Computed values

LiCsBrCl (Cmcm, #63) was studied in r2SCAN+rVV10, where its incompressibility equals 19 GPa.
Within r2SCAN, ZnSrOTe (Cmcm, #63) is found to have an incompressibility of 48 GPa.